compound & space group & case & theory & remark & result \\
\hline
SnHfSr2O6(1 0 0) & I4/m & 5.6 Å film & LDA & - & mean NN distance 2.061 Å; distance between the top and bottom atomic planes of the slab 4.825 Å; smallest interatomic separation 1.892 Å \\
ordered BiSbSe0.5S0.5Te2 & Cm & - & PBE0@PBE & - & theoretical electronic band gap 1.0 eV \\
Ga3AsSb2 & P3m1 & germanium-for-gallium substitution (next to 4 Sb), 1 in 12 & PBE & - & average DOS within approximately ±0.4 eV of the Fermi level 0.126 states/eV per atom \\
Co2NiFe & P4/mmm & - & LDA & doubtful: it includes the strain energy of another functional's geometry & ΔE_mix vs. Pm-3m Ni3Fe and Pm-3m Co3Fe 9.951 meV/atom \\